Simulation summary

DFT-r2SCAN gives KLiSnF6 (P-31c) an electron effective mass of 0.80 mₑ.

r2SCAN+rVV10 gives orthorhombic TiK₂GeS₅ (Cmc2₁) an electron effective mass of 2.10 mₑ.

r2SCAN+rVV10 gives tetragonal HgLiKTe₂ (I4̄m2) an electron effective mass of 0.15 mₑ.

r2SCAN+rVV10 predicts that MnOs2O8 (P-1) has an electron effective mass of 1.30 mₑ.

r2SCAN+U+rVV10 predicts that triclinic CoSeO₄·5H₂O (P1̄) has an electron effective mass of 0.77 mₑ.

DFT-r2SCAN predicts that tetragonal Cu₂AgNaF₈ (I4̄) has an electron effective mass of 26.00 mₑ.

r2SCAN+rVV10 predicts that monoclinic CrTl₂S₃ (C2/c) has an electron effective mass of 1.80 mₑ.

DFT-r2SCAN predicts that tetragonal GaAuS₂ (I4̄2d) has an electron effective mass of 0.10 mₑ.

r2SCAN+U predicts that rhombohedral RbVS₂O₈ (R3̄) has an electron effective mass of 8.70 mₑ.

DFT-r2SCAN gives LiYb2Cl5 (C2/c) an electron effective mass of 0.39 mₑ.

DFT-r2SCAN gives Mg2SnTa2O8 (C2/c) an electron effective mass of 8.80 mₑ.

DFT-r2SCAN gives La2ZnIrO6 (P21/c) an electron effective mass of 3.20 mₑ.

r2SCAN+U predicts that olivine MnPO₄ has an electron effective mass of 1.70 mₑ.

DFT-r2SCAN predicts that hexagonal MoN₂ (P6̄m2) has an electron effective mass of 0.64 mₑ.

DFT-r2SCAN predicts that hexagonal Tl₃PO₄ (P6₃) has an electron effective mass of 0.61 mₑ.

r2SCAN+rVV10 gives monoclinic ZnC₄N₂S₄O₈F₁₂ (P2₁/c) an electron effective mass of 13.00 mₑ.

DFT-r2SCAN gives monoclinic NbInO₄ an electron effective mass of 1.60 mₑ.

DFT-r2SCAN gives cubic YOF (F4̄3m) an electron effective mass of 2.20 mₑ.

DFT-r2SCAN predicts that orthorhombic Fe₂SiS₄ (Pnma) has an electron effective mass of 1.50 mₑ.

DFT-r2SCAN gives monoclinic CuZnS₂O₈ (P2₁/c) an electron effective mass of 10.00 mₑ.

DFT-r2SCAN gives KNO2 (Cm) an electron effective mass of 10.00 mₑ.

r2SCAN+rVV10 predicts that KPtPaTe3 (Cmcm) has an electron effective mass of 18.00 mₑ.

r2SCAN+U gives rhombohedral Ni₂Sr₃O₆ (R3̄c) an electron effective mass of 7.10 mₑ.

r2SCAN+U+rVV10 gives trigonal CrCsGe₂Br₈ (P3̄) an electron effective mass of 2.20 mₑ.